Within rev-vdW-DF2 with HSE06 band edges, Er on the Mg site in ordered Mg0.75Cd0.25Te in P-43m (ordered compound, μ_i set to the pure elements) (remark: the guest's 4f shell is frozen; not checked against measurements) is found to have a formation energy ΔE_f with the Fermi level at the center of the bandgap of -0.28 eV and a lowest-formation-energy charge state at midgap of 1 e.